Computed values

| Compound | Symmetry | Theory | Remark | Enthalpy of formation [eV per atom] |
|---|---|---|---|---|
| La2Co4MgZn | Amm2 | r²SCAN | doubtful: it includes the strain energy of another functional's geometry | 0.12 |